| Crystal | Symmetry | System | Method | Remark | Result |
|---|---|---|---|---|---|
| wurtzite GaN | P63mc | interstitial Ir, charge 0, spin 1/2, about Cs symmetry, nucleus: Ga with 2 N at 1.85 to 1.88 Å and 1 Ir at 2.21 Å, 2.21 Å from the atom with the most spin | PBEsol on HSE06 geometries | the isotropic part lacks core polarization | ⁶⁹Ga isotropic hyperfine coupling -41.3 MHz; ⁶⁹Ga anisotropic hyperfine parameter b (A∥ = a + 2b) 0.46 MHz |
| the aqueous cleavage of the Si-O bond of Si(CH2SiH3)(OH)2-OSiH3 (a cluster model of a low-k film or a silane's monolayer) by HF2⁻ | - | 3 further explicit waters, etchant at 1 mol/L, associative path | LC-ωPBE-D3(BJ)/SMD//B3LYP-D4 | this method missed its lab check | Δ‡G at 25 °C (greatest increase from the reactants or any preceding local minimum) 64.2 kJ/mol; per-bond log10 TST rate (rate in s⁻¹) for 1 M etchant at T = 25 °C 1.5 |
| cubic indium(III) arsenide | #216 | stretched along [111] with all other stress components relaxed to a constant 2 GPa hydrostatic tension, stress and strain in excess of their hydrostatic values | DFT (r2SCAN) | - | true stress in tension at 1% strain 0.87 GPa; true stress in tension at 2.5% strain 2.14 GPa; true stress in tension at 5% strain 4.10 GPa; true stress in tension at 7.5% strain 5.79 GPa; true stress in tension at 10% strain 7.11 GPa; true stress in tension at 12.5% strain 7.91 GPa |
| TiN(111), with a full layer of NH in the places of the next N | - | Zr atom (in C6H18N3Zr; bonded to 3 N, and to 3 N of the surface) of the adsorbed product of the step N-H* + Zr(NMe2)4 → N-Zr(NMe2)3* + HNMe2, coverage 1.08 per nm² | RPBE ΔSCF on r2SCAN+rVV10 geometries | not checked against measurements; an idealized termination; the product may have lower forms; less sure for a transition metal in a compound | core-level Zr 3d5/2 binding-energy shift (relative to Zr bonded to 4 N in gaseous Zr(NMe2)4, after adding the adsorbate-free surface's work function) -2.17 eV |